Computed values

| crystal | system | method | remark | result |
|---|---|---|---|---|
| Ge(100)-(2×1), with one Cl on each dimer atom | one impact of a neutral 25 eV Ar atom, incident along the normal, aimed at a point 0.1 Å from the highest Ge atom, on a line that passes 0.70 Å from Cl 2.0 Å above the top and 0.10 Å from Ge at the top, slab at 0 K, depths below the host's highest atom, negative above it | r²SCAN molecular dynamics | one trajectory, not a mean | distance from the projectile to its nearest atom (at 1.2 fs) 3.69 Å; distance from the projectile to its nearest atom (at 7.1 fs) 3.05 Å; distance from the projectile to its nearest atom (at 13 fs) 2.43 Å; distance from the projectile to its nearest atom (at 19.3 fs) 1.88 Å; distance from the projectile to its nearest atom (at 25.5 fs) 1.66 Å; distance from the projectile to its nearest atom (at 29.5 fs) 1.81 Å |
| α-quartz SiO2(0001) with 9.7 geminal silanols per nm², after adding 5.6 HCl per nm² | one impact of a neutral 25 eV Ar atom, incident along the normal, on a line that passes 1.41 Å from Cl 2.6 Å above the top and 1.92 Å from H 2.7 Å above the top, slab at 0 K, depths below the host's highest atom, negative above it | r²SCAN molecular dynamics | one trajectory, not a mean | distance from the projectile to its nearest atom (at 34 fs) 2.43 Å; distance from the projectile to its nearest atom (at 41.3 fs) 2.27 Å; distance from the projectile to its nearest atom (at 86.8 fs) 2.07 Å; distance from the projectile to its nearest atom (at 234.8 fs) 2.50 Å; distance from the projectile to its nearest atom (at 341.4 fs) 3.43 Å; distance from the projectile to its nearest atom (at 467.9 fs) 4.09 Å |